Simulation summary

* NaKTeBr₆ (112̄0) surface [P312, No. 149], 11.0 Å thick film: LDA electron affinity (EA) 5.45 eV
* Al₅P₂AsSb₂ (1 0 0) surface [Imm2, No. 44], 8.2 Å thick film: optB86b-vdW electron affinity (EA) 4.27 eV
* MnBa₃Sb₂O₆ (101̄0) surface [P3̄m1, No. 164], 10.0 Å thick film: HSE06 electron affinity (EA) 2.18 eV
* KBaBi, (11-20) film, about 12 Å thick, with Rb for the outermost K: r2SCAN electron affinity (EA) 2.23 eV
* CdAg₂SiS₃Se (0 1 0) surface [Cm, No. 8], 11.7 Å thick film: WC electron affinity (EA) 4.40 eV
* AgAlSe2 [R-3m], (10-10) surface, 6.4 Å film: LDA electron affinity (EA) 4.84 eV
* InCuS₂ (0 1 0) surface [Pnma, No. 62], 9.5 Å thick film: N12 electron affinity (EA) 4.48 eV; vs experimental value: InCuS2 (chalcopyrite, I-42d): electron affinity = 4.04 eV
* TaTlF₆ (0 0 1) surface [Fm3̄m, No. 225], 9.4 Å thick film: HSE06 electron affinity (EA) 2.39 eV
* Cs₂SCl₄Br₂ (1 0 0) surface [I4/mmm, No. 139], 11.1 Å thick film: PBEsol electron affinity (EA) 4.36 eV
* WMo3Se4Te4, neutral Te vacancy (site 2 of 4) in a sheet, 72-atom cell: PBEsol (remark: doubtful) electron affinity (EA) 4.48 eV
* orthorhombic ZnGeN₂ (0 1 0) surface, 9.6 Å thick film: HSE06 electron affinity (EA) 3.93 eV
* Ga₂In₂SSe₃ [Pm, No. 6], two-dimensional crystal, thickness 1 layer: HSE06+D3 (remark: doubtful) electron affinity (EA) 4.04 eV